First-principles data

HSE06 run on a regular In-O bond near the interface of amorphous SiO2 on amorphous InGaZnO4 (model 2), 0.4 Å into the amorphous SiO2 from interface 1, total charge 0, reaction: among the atoms of In-O + H2, a step that breaks H-H and forms In-H and O-H (remark: one path at one site in one model; not checked against measurements) finished: total-energy change from initial to final state = 1.24 eV
HSE06 run on regular Si-O bond near the interface of HfO2/SiO2 on Si(001), 1.7 Å into the amorphous SiO2 from interface 1, the upper (001) face of Si against SiO2, total charge 0, reaction: among the atoms of Si-O + H2, a step that breaks Hf-H and H-H and forms O-H and Si-H (remark: one path at one site in one model; not checked against measurements) finished: total-energy change from initial to final state = 1.94 eV
r2SCAN+rVV10 run on SiO₂/Si(110) interface, Si dangling bond (backed by three Si, a centre of the Pb family) near the interface, 0.7 Å into the Si from interface 2, total charge 0, reaction: Si• + HF → Si-F + H (remark: one path at one site in one model; the released atom ends up bonded, not free; an end point may not be fully relaxed; the path dips below its start; not checked against measurements) finished: total-energy change from initial to final state = -0.36 eV
RPBE run on regular Ge–Ge bond near the Ge(001)/GeO₂ interface, 1.1 Å into the Ge from interface 1, total charge 0, reaction: among the atoms of Ge-Ge + NH3, a step that breaks Ge-Ge, Ge-Ge, Ge-N and N-H and forms Ge-H, Ge-N and Ge-H (remark: one path at one site in one model; not checked against measurements) finished: total-energy change from initial to final state = 2.55 eV
RPBE run on regular Al-O bond near the interface of Al2O3 on GaN(0001), 1.6 Å into the amorphous Al2O3 from interface 1, the Ga face, (0001), of GaN against Al2O3, total charge 0, reaction: Al-O + H2O → Al-OH + H-O (remark: one path at one site in one model; the bonds that change differ from those named; not checked against measurements) finished: total-energy change from initial to final state = 0.60 eV
HISS run on dangling bond on an As atom back-bonded to one As, one Ga and one In, near the interface between Al₂O₃ and In₀.₅Ga₀.₅As(001) terminated by As, 1.4 Å into the In0.5Ga0.5As from interface 2, the lower As-terminated (001) face of In0.5Ga0.5As against Al2O3, total charge 0, reaction: As• + H2 → As-H + H (remark: one path at one site in one model; the dangling bond's spin starts on another atom; the released atom ends up bonded, not free; the end is hardly a minimum; not checked against measurements) finished: total-energy change from initial to final state = 0.46 eV
RPBE run on Ga dangling bond back-bonded to three N atoms near the interface of SiO₂ on the polar faces of GaN, 0.7 Å into the GaN from interface 1, the Ga face, (0001), of GaN against SiO2, total charge 0, reaction: among the atoms of Ga• + HCl, a step that breaks O-H and forms Ga-Cl (remark: one path at one site in one model; the products have a lower arrangement; not checked against measurements) finished: total-energy change from initial to final state = 1.04 eV
HSE06 run on Si dangling bond back-bonded to three Si atoms near the Al₂O₃/Si(001) interface, 0.9 Å into the Si from interface 1, the upper (001) face of Si against Al2O3, total charge +1, reaction: Si-H + H in a bond of the channel → bare Si + H2 (remark: one path at one site in one model; an end point may not be fully relaxed; the path dips below its start; the path dips below its end; this method missed its lab check) finished: total-energy change from initial to final state = 0.36 eV
r2SCAN+rVV10 run on N dangling bond bonded to two Al and one Ga, close to the interface of Si₃N₄ on polar Al₀.₂₅Ga₀.₇₅N faces, 0.8 Å into the Al0.25Ga0.75N from interface 2, the N face, (000-1), of Al0.25Ga0.75N against Si3N4, total charge 0, reaction: N-H + H′2 → N-H′ + HH′ (remark: one path at one site in one model; an end point may not be fully relaxed; the path dips below its end; not checked against measurements) finished: total-energy change from initial to final state = 0.00 eV
HSE06 run on a regular Zn-O bond near the interface of amorphous Al2O3 on amorphous InGa3Zn2O8, 0.5 Å into the amorphous InGa3Zn2O8 from interface 2, total charge 0, reaction: among the atoms of Zn-O + H2O, a step that breaks O-Al, Al-O and O-H and forms In-O, O-Al and O-H (remark: one path at one site in one model; not checked against measurements) finished: total-energy change from initial to final state = 0.25 eV
HSE06 run on O-vacancy defect near the interface of an amorphous Al₂O₃ film on amorphous InGaZnO₄, 2.5 Å into the amorphous InGaZnO4 from interface 2, total charge +1, reaction: H in the O vacancy → the vacancy + H on a nearby anion (remark: one path at one site in one model; an end point may not be fully relaxed; may include a change elsewhere in the stack; the path dips below its start; the products have a lower arrangement; not checked against measurements) finished: total-energy change from initial to final state = 0.86 eV
HISS run on a regular O atom near the interface of amorphous Al2O3 on amorphous In3GaZn2O8, 3.9 Å into the amorphous In3GaZn2O8 from interface 1, total charge +1, reaction: O-H → H on another O, sought towards the channel's middle (remark: one path at one site in one model; may include a change elsewhere in the stack; the products have a lower arrangement; not checked against measurements) finished: total-energy change from initial to final state = 0.19 eV
r2SCAN run on DB_Si (Ge2Si back-bond configuration) near the Si₀.₇₅Ge₀.₂₅(001)/SiO₂/HfO₂ interface (Si₀.₇₅Ge₀.₂₅ at the in-plane lattice constant of Si), 0.6 Å into the Si0.75Ge0.25 from interface 4, the lower (001) face of Si0.75Ge0.25 against SiO2, total charge 0, reaction: Si• + HF → Si-F + H (remark: one path at one site in one model; the released atom ends up bonded, not free; not checked against measurements) finished: total-energy change from initial to final state = -0.11 eV
r2SCAN run on near-interfacial oxygen vacancy in the Si₄O₅N₂/Si(001) system, 4.7 Å into the amorphous Si4O5N2 from interface 1, total charge +1, reaction: among the atoms of Si-H-Si, a step that breaks Si-H and forms N-H (remark: one path at one site in one model; the products have a lower arrangement; not checked against measurements) finished: total-energy change from initial to final state = 1.86 eV
HSE06 run on N dangling bond (backed by two Si) near the interface of Si₂N₂O on Si(001), 0.9 Å into the amorphous Si2N2O from interface 1, total charge +1, reaction: N-H + H in a bond of the channel → bare N + H2 (remark: one path at one site in one model; the atom ends bonded to another, not bare; an end point may not be fully relaxed; the path dips below its start; not checked against measurements) finished: total-energy change from initial to final state = 0.55 eV
r2SCAN run on a regular O atom near the interface of amorphous HfO2 on amorphous In2O3, 4.2 Å into the amorphous In2O3 from interface 2, total charge +1, reaction: O-H → H on another O, sought towards the channel's middle (remark: one path at one site in one model; an end point may not be fully relaxed; may include a change elsewhere in the stack; the path dips below its end; the reactants have a lower arrangement; not checked against measurements) finished: total-energy change from initial to final state = -0.09 eV
r2SCAN+rVV10 run on near-interface Si dangling bond with two C and one N back-bonds at nitrided SiO₂ on 4H-SiC(112̄0), 0.6 Å into the 4H-SiC from interface 1, total charge 0, reaction: Si-H + NH3 → Si-NH2 + H2 (remark: one path at one site in one model; not checked against measurements) finished: total-energy change from initial to final state = -0.72 eV
LC-ωPBE run on near-interface arsenic dangling bond (backed by two gallium atoms and one aluminum atom) in a stack of Al₂O₃ on arsenic-terminated GaAs(001), 1.0 Å into the GaAs from interface 2, the lower As-terminated (001) face of GaAs against Al2O3, total charge 0, reaction: As• + H2O → As-OH + H (remark: one path at one site in one model; the released atom ends up bonded, not free; an end point may not be fully relaxed; the end is hardly a minimum; the path dips below its start; the reactants have a lower arrangement; the products have a lower arrangement; not checked against measurements) finished: total-energy change from initial to final state = 0.97 eV
HISS run on Si dangling bond back-bonded to three Si atoms near the HfO₂/Si(001) interface, 0.6 Å into the Si from interface 1, the upper (001) face of Si against HfO2, total charge 0, reaction: among the atoms of Si• + HF, a step that breaks Si-Si, Hf-F and O-H and forms Si-F, Si-H and O-Hf (remark: one path at one site in one model; an end point may not be fully relaxed; the path dips below its end; not checked against measurements) finished: total-energy change from initial to final state = -0.09 eV
r2SCAN run on an O vacancy near the interface of amorphous HfO2 on amorphous InGa3Zn2O8, 6.3 Å into the amorphous InGa3Zn2O8 from interface 1, total charge +2, reaction: H in the O vacancy + H on a nearby anion → the vacancy + H2 (remark: one path at one site in one model; the H2 is bound to the site; the end was held apart, and is no minimum; not checked against measurements) finished: total-energy change from initial to final state = 1.16 eV
HISS run on regular Si-N bond near the interface of Si3N4 on the polar faces of GaN, 1.1 Å into the amorphous Si3N4 from interface 2, the N face, (000-1), of GaN against Si3N4, total charge 0, reaction: Si-N + H2O → Si-OH + H-N (remark: one path at one site in one model; the bonds that change differ from those named; an end point may not be fully relaxed; may include a change elsewhere in the stack; the path dips below its end; not checked against measurements) finished: total-energy change from initial to final state = -0.37 eV
r2SCAN+rVV10 run on regular Ga-O bond near the a-HfO₂/a-InGaZnO₄ interface, 1.4 Å into the amorphous InGaZnO4 from interface 2, total charge 0, reaction: among the atoms of Ga-O + H2, a step that breaks Ga-O and H-H and forms Ga-O, In-H, Zn-O and O-H (remark: one path at one site in one model; not checked against measurements) finished: total-energy change from initial to final state = -0.12 eV
HSE06 run on a regular Zn-O bond near the interface of amorphous HfO2 on amorphous InGaZn4O7, 1.9 Å into the amorphous InGaZn4O7 from interface 2, total charge 0, reaction: among the atoms of Zn-O + HF, a step that breaks Zn-O, Zn-F, O-Hf, Hf-O and O-H and forms Zn-F, O-Hf, O-H and Hf-O (remark: one path at one site in one model; may include a change elsewhere in the stack; not checked against measurements) finished: total-energy change from initial to final state = 0.38 eV